{"formula": "2H-BaNiO3", "sg": "P63/mmc", "case": "Sc substituting for Ni, 1 in 6", "xc": "LDA+U", "remark": "doubtful", "net spin moment of the cell [μB]": 0.461, "largest spin moment on one atom [μB]": 0.031}
{"formula": "tetragonal CaLa2Bi9", "sg": "P4/mmm, No. 123", "case": "neutral B interstitial, supercell of 24 atoms", "xc": "r2SCAN", "largest shift of a host atom [Å]": 0.315}
{"formula": "hexagonal CaY2Ag6", "sg": "P6/mmm, No. 191", "xc": "LDA", "remark": "doubtful: it includes the strain energy of another functional's geometry", "energy of formation [eV per atom]": -0.3}
{"formula": "rhombohedral CsGdS2", "sg": "R-3m, No. 166", "case": "neutral vacant Cs site, supercell of 28 atoms", "xc": "PBEsol", "mean outward shift of the defect site's first shell of neighbours [Å]": 0.039, "largest shift of a host atom [Å]": 0.127}
{"formula": "HgIn4As4Se", "sg": "R3m", "case": "(11-20) surface, 8.6 Å film", "xc": "r2SCAN", "surface energy [J/m²]": 0.5}
{"formula": "Sr3V2O8", "sg": "C2", "case": "(100) surface, 13.1 Å film", "xc": "HSE06", "ionization potential [eV]": 6.7}
{"formula": "monoclinic Y6AuAg5", "sg": "P2/m, No. 10", "case": "Ca dopant on an Y site (14-fold site), 1-in-12 replacement", "xc": "r2SCAN+SOC", "density of states within about 0.4 eV of the Fermi level [states/eV per atom]": 0.644}
{"formula": "cubic ScRhPtZn", "sg": "F-43m, No. 216", "xc": "LDA", "remark": "doubtful", "density of states within about 0.4 eV of the Fermi level [states/eV per atom]": 0.398}